Simulation summary

crystal & space group & system & theory & E$_{vac}$ − E$_{CBM}$ [eV] \\
\hline
AlBN2 & Cm & (010) surface, 6.8 Å film & GGA-PBE & 2.75 \\